First-principles data

| Crystal | Symmetry | Method | Result |
|---|---|---|---|
| tetragonal Ni6SiSe2 | I4mm | DFT (r2SCAN) | states at the Fermi level per eV per atom of its element (Ni 3d) 0.47; states at the Fermi level per eV per atom of its element (Si 3p) 0.17; states at the Fermi level per eV per atom of its element (Se 4p) 0.33 |
| trigonal TlHoGeBr6 | P312 | r²SCAN+rVV10 | mean electron mass 1.20 m_e |
| tetragonal Sr2LaAu2 | P4/mbm | DFT (r2SCAN) | field gradient Vzz (Sr) -3.80 ×10²¹ V/m²; field gradient's asymmetry (Sr) 0.84; quadrupole coupling size (Sr) 28.1 MHz; highest NQR line (Sr) 4.40 MHz; field gradient Vzz (La) 5.38 ×10²¹ V/m²; field gradient's asymmetry (La) 0.00 |
| monoclinic Sc3Ga3Al | C2/m | DFT (r2SCAN) | bulk modulus 87 GPa |